Within ωB97X-D3(BJ), the MoO₂I₂···H pre-reaction complex for gas-phase abstraction leading to MoO₂I + HI (multiplicity: doublet) is found to have a distance between the Mo and I atoms whose bond is broken in the reaction of 2.73 angstrom, a molybdenum-iodine bond order from Mayer analysis for the bond that the reaction breaks of 0.78, a H–I distance (bond formed in the reaction) of 1.98 angstrom and a H-I MBO (bond formed on reaction) of 0.36.
Within ωB97M-V//ωB97X-D3(BJ), gaseous AlH(OH2) (name: aquahydridoaluminium) is found to have an Al 3p component of the MO hosting the attached electron after dissociation of the anion of 97 % and a root-mean-square (RMS) radius of the attached electron's orbital in the fragmented anion of 2.8 angstrom.
N on O's site in amorphous InGaZnO4 of low density (5.24 g/cm³) (Fermi level at the conduction band minimum, against ½N2 and ½O2) was studied in HISS (remark: a learned potential made the glass; not checked against measurements, and a related check on crystals missed), where its site-to-site variation (standard deviation) of ΔHf for the defect with charge +1 equals 0.46 eV and its site-to-site variation (standard deviation) of ΔHf for the defect with charge -1 equals 0.38 eV.
Within r2SCAN+rVV10, the reaction N-H* + Ru(C6H6)(chd) → N-Ru(C6H6)(chd·H)* (Ru(C6H6)(chd) = (benzene)(1,3-cyclohexadiene)ruthenium) at a full inhibitor layer of acetic acid (bound by AcOH + NH2* → C2H3O2* + NH3; 4.3 per nm²) on amorphous Si3N4 with 4.3 NH2 and 4.3 NH per nm² (1.16 nm² cell) (remark: not checked against measurements; a spectator ligand has slipped on or left its metal; its edge-sharing tetrahedra may be unusually reactive; one patch of a glass that a learned potential made; the slab has a lower form) is found to have an apparent activation energy relative to the separated reactants of 1.29 eV, an activation energy from the adsorbed state of 2.09 eV, a change in transition-state energy due to the inhibitor (inhibited − uninhibited, most favorable site on each) of 0.36 eV and a reaction energy with the products still adsorbed, referenced to the separated reactants of 0.87 eV.
the reaction CuI* + Al* → AlI* + Cu* on Al-terminated θ-CuAl2(001) was studied in rev-vdW-DF2 (remark: this method missed its lab check; the saddle is only one stage's, and another may be higher; a lower minimum lies just before the saddle; DFT didn't follow the whole path; the top lies below the separated reactants or products), where its energy barrier measured from the isolated adsorbed reactants equals 0.30 eV.
Within r2SCAN+rVV10, an individual Ni atom on an uncovered GaN(101̄0) substrate (remark: this method missed its lab check on barriers; assumes that the spin changes freely along the path; functionals disagree on its spin) is found to have a second-lowest directional hopping barrier for surface diffusion of 1.362 eV.
cyclo[CH(Si)CHCHCHCH] adsorbed on Si-terminated hexagonal MoSi2(10-11) was studied in r2SCAN+rVV10//rev-vdW-DF2 (remark: the same calculation in rev-vdW-DF2 missed its lab check), where its formation energy relative to SiH₄(g), CH₄(g) and H₂(g) equals 4.73 eV.
Within ωB97M-V/SMD//B3LYP-D4, the aqueous reaction C8H24O4Si4 (SMILES C[Si]1(C)O[Si](C)(C)O[Si](C)(C)O[Si](C)(C)O1) + H2O → Si(OH)(CH3)2(OSi(CH3)2(OSi(CH3)2(OSi(OH)(CH3)2))) (pure water as a continuum only, non-dissociated solutes at 1 mol/L) (remark: checked against only a few measurements) is found to have a ΔG of reaction (25 °C) of 30.9 kJ mol⁻¹ and an Eel(products) − Eel(reactants) of -1.2 kJ mol⁻¹.